Calculated properties

We ran PBE0-D3(BJ) on r2SCAN+rVV10 geometries on the reaction Si-Si + HBr → Si-Br + H-Si of one molecule with one Si-Si bond in a-Si:H with 10 at.% H (H12Si108 model) (for a typical Si–Si bond of 2.35 Å, with 4 Si neighbors on the attacked atom and 4 on the leaving atom, whose other bonds make angles of 98°, 100° and 102° with this bond) (remark: a learned potential made the glass; the molecule splits at another bond first) and found that its computed cell bandgap at the Γ point after the reaction is 2.24 eV. We ran PBE0-D3(BJ) on r2SCAN+rVV10 geometries on the reaction S-S + NH3 → S-NH2 + H-S of one molecule with one S-S bond in amorphous GeS2 (at one 2.05 Å bond picked for a low transition state and for a low product, with the attacked S bonded to 1 S and 1 Ge, and the leaving S to 1 S and 1 Ge at an angle of 104° to the bond) (remark: a learned potential made the glass) and found that its computed Eg(Γ) before the molecule arrives is 2.79 eV, its computed Γ-point band gap of the supercell in the pre-reaction complex is 3.03 eV, its computed gamma-point energy gap of the simulation cell at the TS geometry is 2.83 eV and its computed cell bandgap at the Γ point after the reaction is 3.17 eV. We ran r2SCAN+rVV10 on the reaction Al-O + HF → Al-F + H-O of one molecule with one Al-O bond in amorphous MgAl2O4 (at one 1.75 Å bond picked for a low product, with the attacked Al bonded to 4 O, and the leaving O to 2 Al and 1 Mg at angles of 96° and 132° to the bond) (remark: a learned potential made the glass) and found that its computed Eg(Γ) before the molecule arrives is 4.19 eV. When the reaction Si-O + H2 → Si-H + H-O of one molecule with one Si-O bond in La2Si2O7 in the amorphous state (at one 1.59 Å bond between the attacked Si (bonded to 4 O) and the leaving O (bonded to 1 Si and 2 La, at 94° and 114° to the bond), selected for its low transition state) is calculated with PBE0-D3(BJ) on r2SCAN+rVV10 geometries (remark: a learned potential made the glass; the attacked bond doesn't fully break), the computed gamma-point energy gap of the simulation cell at the TS geometry is 5.74 eV and the computed cell bandgap at the Γ point after the reaction is 6.53 eV. When the reaction Hf-O + HCl → Hf-Cl + H-O of one molecule with one Hf-O bond in Hf2Si2O5N2 in the amorphous state (one 2.04 Å Hf-O bond singled out for a low TS, attacked Hf center bearing 2 N and 3 O, outgoing O attached to 3 Hf with its other bonds 100° and 143° from the one that breaks) is calculated with PBE0-D3(BJ) on r2SCAN+rVV10 geometries (remark: a learned potential made the glass; the molecule splits at another bond first; the attacked bond doesn't fully break), the computed cell bandgap at the Γ point after the reaction is 4.56 eV. When the reaction Mg-O + NH3 → Mg-NH2 + H-O of one molecule with one Mg-O bond in amorphous MgSiO3 (at one 1.88 Å bond picked for a low product, with the attacked Mg bonded to 4 O, and the leaving O to 1 Si and 2 Mg at angles of 118° and 119° to the bond) is calculated with PBE0-D3(BJ) on r2SCAN+rVV10 geometries (remark: a learned potential made the glass), the computed Eg(Γ) before the molecule arrives is 6.18 eV and the computed Γ-point band gap of the supercell in the pre-reaction complex is 6.37 eV. We ran r2SCAN+rVV10 on the reaction Si-H + HCl → Si-Cl + H2 of one molecule with one Si-H bond in Si52N56H16 model of Si-rich a-SiN:H with 13% hydrogen content (at one 1.5 Å bond picked for a low transition state and for a low product, with the attacked Si bonded to 1 H, 2 N and 1 Si, and the leaving H to 1 Si) (remark: the glass is a bond-switching model) and found that its computed Eg(Γ) before the molecule arrives is 2.65 eV, its computed Γ-point band gap of the supercell in the pre-reaction complex is 2.66 eV, its computed gamma-point energy gap of the simulation cell at the TS geometry is 2.34 eV and its computed cell bandgap at the Γ point after the reaction is 2.65 eV. When the reaction Si-CH3 + H2S → Si-SH + CH4 of one molecule with one Si-CH3 bond in low-k organosilicate glass (SiCOH) with a 1:1 CH3:Si ratio (Si22C22O33H66 supercell) (at one typical 1.84 Å bond, attacked Si bonded to O at 1.63, 1.63, 1.63 Å and C at 1.84 Å, leaving C bonded to 3 H and 1 Si at 111°, 111° and 111° to the bond) is calculated with PBE0-D3(BJ) on r2SCAN+rVV10 geometries (remark: the glass is a bond-switching model), the computed Eg(Γ) before the molecule arrives is 7.65 eV, the computed Γ-point band gap of the supercell in the pre-reaction complex is 6.74 eV, the computed gamma-point energy gap of the simulation cell at the TS geometry is 5.89 eV and the computed cell bandgap at the Γ point after the reaction is 6.76 eV. When the reaction Zn-O + HCl → Zn-Cl + H-O of one molecule with one Zn-O bond in amorphous ZnSnO3 (at one 2 Å bond picked for a low transition state and for a low product, with the attacked Zn bonded to 4 O, and the leaving O to 1 Zn and 2 Sn at angles of 102° and 117° to the bond) is calculated with r2SCAN+rVV10 (remark: a learned potential made the glass; the molecule falls apart with no barrier), the computed cell bandgap at the Γ point after the reaction is 1.40 eV. We ran PBE0-D3(BJ) on r2SCAN+rVV10 geometries on the reaction Ta-O + HBr → Ta-Br + H-O of one molecule with one Ta-O bond in Ta2O5 in the amorphous state (for cleavage of one 1.89 Å bond selected for a low transition-state energy, where the attacked Ta has 5 O neighbors and the departing O has 2 Ta neighbors, with an Ta–O–Ta angle of 160°) (remark: a learned potential made the glass; the molecule splits at another bond first; the attacked bond doesn't fully break) and found that its computed cell bandgap at the Γ point after the reaction is 4.60 eV. We ran r2SCAN+rVV10 on the reaction Ge-Se + CH3OH → Ge-OCH3 + H-Se of one molecule with one Ge-Se bond in GeSe in the amorphous state (one typical site, bond length 2.4 Å, attacked Ge bound to 2 Se and 2 Ge, leaving Se bound to 2 Ge with a bond angle of 96°) (remark: a learned potential made the glass) and found that its computed Eg(Γ) before the molecule arrives is 0.94 eV, its computed Γ-point band gap of the supercell in the pre-reaction complex is 0.90 eV and its computed gamma-point energy gap of the simulation cell at the TS geometry is 0.92 eV. When the reaction Al-O + H2 → Al-H + H-O of one molecule with one Al-O bond in Zr2Al2O7 in the amorphous state (single representative site, bond length 2.08 Å, nearest neighbors 5 O for the attacked Al and 2 Al and 2 Zr for the leaving O, whose other bonds lie at 91°, 94° and 109° to the breaking bond) is calculated with PBE0-D3(BJ) on r2SCAN+rVV10 geometries (remark: a learned potential made the glass; a higher saddle may lie on the way), the computed gamma-point energy gap of the simulation cell at the TS geometry is 6.22 eV. We ran PBE0-D3(BJ) on r2SCAN+rVV10 geometries on the reaction Y-O + NH3 → Y-NH2 + H-O of one molecule with one Y-O bond in Y2Si2O7 in the amorphous state (one 2.26 Å Y–O bond picked for a low transition state and a low product, attacked Y bonded to 8 O, leaving O bonded to 1 Si and 2 Y at 98° and 141° to the bond) (remark: a learned potential made the glass; the attacked bond doesn't fully break) and found that its computed gamma-point energy gap of the simulation cell at the TS geometry is 6.18 eV and its computed cell bandgap at the Γ point after the reaction is 5.89 eV. When the reaction In-O + NH3 → In-NH2 + H-O of one molecule with one In-O bond in In2O3 in the amorphous state (one 2.15 Å In–O bond selected for low product energy, attacked In with 6 O neighbours, leaving O with 4 In neighbours at 95°, 103° and 124° to the bond) is calculated with PBE0-D3(BJ) on r2SCAN+rVV10 geometries (remark: a learned potential made the glass; leaves out any barrier to the bond's final parting), the computed gamma-point energy gap of the simulation cell at the TS geometry is 2.69 eV. We ran PBE0-D3(BJ) on r2SCAN+rVV10 geometries on the reaction Ge-O + CH3OH → Ge-OCH3 + H-O of one molecule with one Ge-O bond in GeO2 in the amorphous state (for cleavage of one 1.75 Å bond selected for a low transition-state energy, where the attacked Ge has 4 O neighbors and the departing O has 2 Ge neighbors, with an Ge–O–Ge angle of 113°) (remark: a learned potential made the glass) and found that its computed Eg(Γ) before the molecule arrives is 5.89 eV and its computed Γ-point band gap of the supercell in the pre-reaction complex is 5.69 eV. When the reaction Hf-O + H2S → Hf-SH + H-O of one molecule with one Hf-O bond in HfO2 in the amorphous state (single 2.12 Å bond picked for low TS energy, attacked Hf 7-fold coordinated by O, leaving O 3-fold coordinated by Hf with its other bonds at 103° and 141° to this one) is calculated with PBE0-D3(BJ) on r2SCAN+rVV10 geometries (remark: a learned potential made the glass; the attacked bond doesn't fully break), the computed cell bandgap at the Γ point after the reaction is 5.59 eV. When the reaction Si-H + HBr → Si-Br + H2 of one molecule with one Si-H bond in a-SiCN:H with 21 at.% H (modeled as Si46N32C26H28) (at one 1.49 Å bond picked for a low transition state, with the attacked Si bonded to H at 1.49, N at 1.81, C at 1.94 and C at 2.13 Å, and the leaving H to 1 Si) is calculated with PBE0-D3(BJ) on r2SCAN+rVV10 geometries (remark: the glass is a bond-switching model; this glass's gap and easiest reactions may be those of defects; the highest of 2 saddles), the computed gamma-point energy gap of the simulation cell at the TS geometry is 2.22 eV. When the reaction Si-O + HCl → Si-Cl + H-O of one molecule with one Si-O bond in amorphous SiO2 of low density (at one 1.62 Å bond picked for a low transition state, with the attacked Si bonded to 4 O, and the leaving O to 2 Si at an angle of 123° to the bond) is calculated with PBE0-D3(BJ) on r2SCAN+rVV10 geometries (remark: the glass is a bond-switching model), the computed Eg(Γ) before the molecule arrives is 8.24 eV and the computed Γ-point band gap of the supercell in the pre-reaction complex is 7.77 eV. We ran PBE0-D3(BJ) on r2SCAN+rVV10 geometries on the reaction Ga-O + H2O → Ga-OH + H-O of one molecule with one Ga-O bond in InGaZnO4 in the amorphous state (scission of one typical 1.84 Å bond, first shell of attacked Ga: 4 O, of departing O: 2 Ga + 1 Zn, O-centered angles involving this bond 115° and 122°) (remark: a learned potential made the glass; the attacked bond doesn't fully break) and found that its computed cell bandgap at the Γ point after the reaction is 3.39 eV. We ran PBE0-D3(BJ) on r2SCAN+rVV10 geometries on the reaction Si-O + NH3 → Si-NH2 + H-O of one molecule with one Si-O bond in borosilicate glass with four B to 15 Si (modelled as Si30B8O72) (at one 1.61 Å bond picked as typical, with the attacked Si bonded to 4 O, and the leaving O to 2 Si at an angle of 144° to the bond) (remark: the glass is a bond-switching model) and found that its computed Eg(Γ) before the molecule arrives is 8.28 eV, its computed Γ-point band gap of the supercell in the pre-reaction complex is 6.87 eV, its computed gamma-point energy gap of the simulation cell at the TS geometry is 7.52 eV and its computed cell bandgap at the Γ point after the reaction is 6.94 eV. When the reaction Si-O + H2S → Si-SH + H-O of one molecule with one Si-O bond in SiCO glass without hydrogen (carbon content 9 at.%, represented by Si42C10O64) (one bond chosen as representative, 1.67 Å long, coordination 3 O + 1 C at the attacked Si and 2 Si at the leaving O, angle at that O 131°) is calculated with PBE0-D3(BJ) on r2SCAN+rVV10 geometries (remark: the glass is a bond-switching model), the computed Eg(Γ) before the molecule arrives is 6.71 eV, the computed Γ-point band gap of the supercell in the pre-reaction complex is 5.85 eV and the computed cell bandgap at the Γ point after the reaction is 6.39 eV. We ran r2SCAN+rVV10 on the reaction As-As + H2 → As-H + H-As of one molecule with one As-As bond in As2Se3 in the amorphous state (at a single 2.54 Å bond chosen to give a low transition state, with the attacked As bonded to 2 Se and 1 As and the departing As bonded to 2 Se and 1 As at 84° and 99° to the bond) (remark: a learned potential made the glass) and found that its computed Eg(Γ) before the molecule arrives is 1.40 eV, its computed Γ-point band gap of the supercell in the pre-reaction complex is 1.39 eV and its computed cell bandgap at the Γ point after the reaction is 1.39 eV. When the reaction Al-O + HCl → Al-Cl + H-O of one molecule with one Al-O bond in LaAlO3 in the amorphous state (scission of one typical 1.76 Å bond, first shell of attacked Al: 4 O, of departing O: 2 Al + 1 La, O-centered angles involving this bond 120° and 134°) is calculated with PBE0-D3(BJ) on r2SCAN+rVV10 geometries (remark: a learned potential made the glass; the molecule falls apart with no barrier; the attacked bond doesn't fully break), the computed cell bandgap at the Γ point after the reaction is 5.89 eV. When the reaction Ge-Se + H2S → Ge-SH + H-Se of one molecule with one Ge-Se bond in GeSe2 in the amorphous state (one typical bond, r = 2.36 Å, θ(Ge–Se–Ge) = 102°, nearest neighbors of attacked Ge: 4 Se, of leaving Se: 2 Ge) is calculated with PBE0-D3(BJ) on r2SCAN+rVV10 geometries (remark: a learned potential made the glass), the computed Eg(Γ) before the molecule arrives is 2.59 eV, the computed Γ-point band gap of the supercell in the pre-reaction complex is 2.44 eV, the computed gamma-point energy gap of the simulation cell at the TS geometry is 2.57 eV and the computed cell bandgap at the Γ point after the reaction is 2.63 eV.